crystal	symmetry	functional	temperature coefficient of resistance (TCR) at 300 K [% per K]	electrical resistivity at 77 K [uOhm cm]	lowest 8 nm nanowire resistivity among the three axes at 300 K [uOhm cm]	current-weighted electron mean free path at 300 K [nm]	Drude relaxation time at 300 K [fs]	κel at 300 K from the Wiedemann–Franz relation [W m⁻¹ K⁻¹]
CoPtO2	R-3m	r2SCAN meta-GGA	0.36	0.65	8.1	58	56	190